Crystal, Symmetry, Method, Mass per unit volume [g/cm³], Energy above the convex hull of competing phases [meV/atom], E_coh [eV/atom], Total DOS at the Fermi energy [per eV per atom]
IrTa₂Si, "P4₂/n, #86", r²SCAN, 15.34, 83, 7.59, 0.40